{"formula": "monoclinic CuNbW2S6", "sg": "C2", "xc": "PBE", "V/N [Å³/atom]": 20.2}